DFT results

r2SCAN meta-GGA run on ThRu2 (Fd-3m), +2% biaxial strain in the (001) plane, other dimensions held finished: near-Fermi-level density of states (DOS, window half-width ≈ 0.2 eV) = 1.223 states/eV per atom, strain energy Es = 16.10 meV per atom, average of the two in-plane principal stresses (tension taken as positive) = 6.616 GPa
rSCAN run on WSnLi2Se6 (#146), on the lattice of Li2SnWS6 finished: near-Fermi-level density of states (DOS, window half-width ≈ 0.2 eV) = 0.238 states/eV per atom
GGA-PBEsol run on Al2Cu3Co3 (#166) finished: near-Fermi-level density of states (DOS, window half-width ≈ 0.2 eV) = 0.814 states/eV per atom, spin polarisation of the electronic states near the Fermi level = -43.82 %, highest spin magnetic moment among all atomic sites = 1.264 μ_B
TPSS run on Sn2AsI (#166), at 3 GPa finished: near-Fermi-level density of states (DOS, window half-width ≈ 0.2 eV) = 0.143 states/eV per atom
DFT-LDA run on hafnium silicon telluride (#129), +3% uniaxial strain along [110], other dimensions held finished: near-Fermi-level density of states (DOS, window half-width ≈ 0.2 eV) = 0.176 states/eV per atom
PBE+SOC run on Ge3S5Te, sheet finished: near-Fermi-level density of states (DOS, window half-width ≈ 0.2 eV) = 0.198 states/eV per atom
GGA-PBE run on Ru2Cu2AsSb (#99) finished: near-Fermi-level density of states (DOS, window half-width ≈ 0.2 eV) = 0.394 states/eV per atom
r2SCAN meta-GGA run on Zn2AuPd4Zr (#166), at 2.5 GPa finished: near-Fermi-level density of states (DOS, window half-width ≈ 0.2 eV) = 0.515 states/eV per atom
DFT-LDA run on NiAuSb2 (#164) finished: near-Fermi-level density of states (DOS, window half-width ≈ 0.2 eV) = 0.442 states/eV per atom, ⟨vF⟩ = 6.703 10⁵ m/s
PBE+rVV10L run on Zn4Mn3Fe (#123), +3% biaxial strain in the (001) plane, other dimensions held finished: near-Fermi-level density of states (DOS, window half-width ≈ 0.2 eV) = 0.667 states/eV per atom, spin polarisation of the electronic states near the Fermi level = -45.43 %, highest spin magnetic moment among all atomic sites = 3.029 μ_B
r2SCAN meta-GGA run on VTaH (#8) finished: near-Fermi-level density of states (DOS, window half-width ≈ 0.2 eV) = 0.594 states/eV per atom, ⟨vF⟩ = 4.621 10⁵ m/s
rev-vdW-DF2 run on 1T-platinum(IV) selenide, on the lattice of PtS2 finished: near-Fermi-level density of states (DOS, window half-width ≈ 0.2 eV) = 0.296 states/eV per atom, ⟨vF⟩ = 4.951 10⁵ m/s
GGA-PBEsol run on copper monoxide, 2D sheet finished: near-Fermi-level density of states (DOS, window half-width ≈ 0.2 eV) = 0.646 states/eV per atom, mean 2D Young's modulus = 162.6 N/m
GGA-PBEsol run on ZrHfN (#65), +2% uniaxial strain along [010] finished: near-Fermi-level density of states (DOS, window half-width ≈ 0.2 eV) = 0.469 states/eV per atom, strain energy Es = 5.756 meV per atom, tension-positive uniaxial stress = 5.900 GPa
DFT-LDA run on Pb3Sn2Si3 (#6), at 1.5 GPa finished: near-Fermi-level density of states (DOS, window half-width ≈ 0.2 eV) = 0.329 states/eV per atom
GGA-PBE run on NiSi2 (Fm-3m), +2.4% biaxial strain in the (001) plane, other dimensions held finished: near-Fermi-level density of states (DOS, window half-width ≈ 0.2 eV) = 0.320 states/eV per atom, ⟨vF⟩ = 6.964 10⁵ m/s, strain energy Es = 13.88 meV per atom, average of the two in-plane principal stresses (tension taken as positive) = 6.550 GPa